First-principles data

We ran r²SCAN on interstitial O in W (Im-3m) (most stable site, O next to 4 W) and found that its minimum O-W distance is 1.95 angstrom and its d(O–nearest ideal W site) is 1.74 angstrom.